DFT results

r²SCAN+U+rVV10 gives Cu2PuO6 (space group P-1, no. 2) a ΔHf of -1.4 eV atom⁻¹.